DFT results

the (110) ZnGa2O4 spinel surface was studied in r2SCAN, where its surface energy equals 1.65 J/m². The (0001) surface of Ca3CrS5 (P63/mcm) was studied in r2SCAN, where its surface energy equals 0.70 J/m².